When PtNb5 (space group Cmmm) is calculated with HSE, the θD^el is 333.3 K.
When GaAl7C2O8 (space group Cm) is calculated with GGA-PBEsol (remark: doubtful), the mh* (harmonic average over directions) is 5.746 m₀.
When AgPtSc2 (space group P4/mmm) is calculated with OFR2 (remark: doubtful), the mean density of states in a window of roughly ±0.2 eV centred on EF is 0.646 states/eV per atom.
We ran RPA@r²SCAN on AlZnBO4 (space group I-4) and found that its E_f is -2.65 eV atom⁻¹.